First-principles data

AuCuB₂S₄ in #1
functional: r²SCAN
bulk modulus K: 61 GPa

In₂₅Tl₂Pd₁₈ in #160, distant pair
functional: r²SCAN
cell parameter a: 13.73 angstrom
lattice parameter c: 16.64 angstrom
d_min(Tl–Tl): 5.563 angstrom